DFT results

According to DFT-LDA, Cs$_{2}$MgZnF$_{6}$ [Fm-3m, cubic] (remark: doubtful: it includes the strain energy of another functional's geometry) has an enthalpy of mixing ΔH$_{mix}$ from the Pm-3m end members CsMgF$_{3}$ and CsZnF$_{3}$ of 0.848 meV atom⁻¹.